First-principles data

surface reaction CH3CHCH2* → CH3CHCH* + H* over θ-CuAl2(101) (Al/Cu termination) by RPBE//rev-vdW-DF2 (remark: the reactant is unbound in this method, so this means little) -> activation barrier from the adsorbed reactant 1.04 eV
CH3CH(CH3)OH(a) → CH3CH(CH2)OH(a) + H(a) on Ru(0001) precovered with 1.3 2,4-dimethylpentadienyl/nm², 1.59 nm² cell, dmpd: 2,4-dimethylpentadienyl by RPBE//rev-vdW-DF2 (remark: the reactant is unbound in this method, so this means little) -> activation barrier from the adsorbed reactant 1.10 eV
HCOOH* → HCOO* + H* on Ir(111) already carrying 7.8 × 10¹⁴ Cl adatoms/cm², periodic surface cell of 1.03 square nanometres by r²SCAN+rVV10//rev-vdW-DF2 (remark: the same calculation in rev-vdW-DF2 missed its lab check on clean surfaces' barriers; the search may have missed a lower arrangement of the layer) -> activation barrier from the adsorbed reactant 0.95 eV, reverse activation barrier from the separately adsorbed products 0.94 eV, energy of the transition state relative to the gas-phase reactant 0.60 eV
reaction Mo(PhMe)2* → Mo(PhMe)* + PhMe* on Mo(110) precovered with 1.1 PhMe per nm², periodic surface cell of 1.75 square nanometres by RPBE//rev-vdW-DF2 (remark: the barrier may be far too high, as the path may not begin at the reactant's lowest pose; the path may rise further; only an estimate, as no saddle converged; the reactant is unbound in this method, so this means little) -> activation barrier from the adsorbed reactant 0.95 eV